Calculated properties

[PBEsol] Mn2AuC (manganese gold carbide) (R-3m, rhombohedral): density of states within about 0.4 eV of the Fermi level = 0.716 states/eV per atom, spin polarisation near the Fermi level = -3.18 %, shear modulus (Hill average) = 71.97 GPa, Young's modulus (Hill average) = 191.0 GPa, elastic constant C11 = 285.4 GPa, elastic constant C12 = 127.6 GPa
[WC] BeP2 (beryllium phosphide) (C2/c, monoclinic), (001)-oriented surface, 3.7 Å thick film: computed band gap = 0.0 eV
[TPSS] α-quartz SiO2: computed widest gap near the Fermi level = 6.215 eV, computed gap between filled and empty levels = 6.215 eV [experiment: band gap 9.0 eV (quartz, approximate)]
[HSE06] HfTiSi (hafnium titanium silicide) (P4/nmm, tetragonal) (remark: doubtful: it includes the strain energy of another functional's geometry): formation energy = -0.8 eV/atom
[PBEsol] Nb-Mo-Ni compound Nb2MoNi (P4/mmm, tetragonal), vanadium at the Nb position, sublattice concentration 1/16 (remark: doubtful: the result may have an error that comes from the set-up or the analysis): substitution energy = -0.1 eV
[rev-vdW-DF2] WVS2Se2 (P1, triclinic), Bi_S defect (site 4 of 4), sublattice concentration 1/8 (remark: doubtful: the cells may differ in a second way, such as a distortion that only some of them made, so their differences needn't come from the stated change): density of states within about 0.4 eV of the Fermi level = 0.547 states/eV per atom
[r2SCAN] Mg-Pt-Pd-Ag compound Mg4Pt2PdAg (R-3m, rhombohedral), (11-20)-oriented surface, 11.2 Å thick film: density of states within about 0.2 eV of the Fermi level = 0.347 states/eV per atom
[HSE06] LaAuS2 (C2/m), Sr substituting for La, 1 in 9 (remark: doubtful: it includes the strain energy of another functional's geometry): substitution energy = 2.8 eV